crystal  symmetry  theory  remark  formation energy per atom [eV atom⁻¹]
Li₃VO₄  No. 121  AM05  -  -2.48
Zr₄NiGa  No. 97  DFT-HSE06  doubtful: it includes the strain energy of another functional's geometry  -0.35
YGaAl₂N₄  No. 111  DFT-PBEsol  -  -1.13
In₄Co₄BiSb₃  No. 215  MACE-MPA-0 (machine-learned potential)  -  -0.01
Pb₂MgSSe₂  No. 44  DFT (LDA)  -  -0.76
Al4P2AsSb  Amm2  r2SCAN+D3(BJ)  doubtful: it includes the strain energy of another functional's geometry  -0.52
LiCu₂SbS₄  No. 121  r2SCAN-L  doubtful: it includes the strain energy of another functional's geometry  -0.53
In2Ga2AsSb2P  Pm  PET-OMat-S (machine-learned potential)  -  -0.16